Calculations on Fe2MnNi2Pd [Pmmm] (at 3 GPa) with r2SCAN yield a calculated bandgap of 0.00 eV.